DFT-PBEsol run on L12-ordered PtFe₃, (111) surface, 4.3 Å film finished: density of states N(E) averaged over approximately E_F ± 0.2 eV = 1.185 states/eV per atom, spin polarization near E_F = -64.10 %, highest spin moment of any atom = 2.988 Bohr magnetons
WC run on Ba2SnO4 [I4/mmm], (001) surface, 6.7 Å film finished: E_vac − E_VBM = 3.29 eV
DFT-PBE run on BiSb [R3m, No. 160], (112̄0) surface, 4.5 Å film finished: conduction band minimum below the vacuum level = 4.31 eV
DFT-PBEsol run on C14 HfAl₂ [P6₃/mmc, No. 194], (101̄0) surface, 4.5 Å film finished: mean NN distance = 2.693 Å, geometric slab thickness excluding atomic radii = 3.344 Å, min. internuclear distance = 2.502 Å
DFT-PBEsol run on ZrTiN₂ [R3̄m, No. 166], V_N⁰ center (next to 3 Ti and 3 Zr), 32-atom cell finished: mean outward relaxation of the nearest neighbours around the defect = 0.067 Å, largest displacement of a host atom = 0.099 Å
optB88-vdW run on Ta₂TiMoS₈ [Pmm2, No. 25], V_Ta⁰ center (site 2 of 2), 24-atom cell, from the pure elements (remark: doubtful: it includes the strain energy of another functional's geometry) finished: ΔE_f = 5.31 eV
PBE+D3(BJ) run on B₂S₂Te [I4₁md, No. 109], Sb_S center, 1 in 12 (remark: doubtful) finished: net spin magnetic moment per cell = 0.333 Bohr magnetons, highest spin moment of any atom = 0.045 Bohr magnetons
optB88-vdW run on HfSn₂Se₆ [C2/m, No. 12], sheet, 1 layer finished: formation energy from the elements = -0.54 eV atom⁻¹